ZnPb2I6 (space group C2/m) by PBEsol+SOC -> computed VBM–CBM gap 1.56 eV
CoAuNi (space group I4mm) by hybrid DFT (HSE06) (remark: doubtful: the cell isn't fully relaxed; without LO-TO splitting) -> ω_max(Γ) 223 1/cm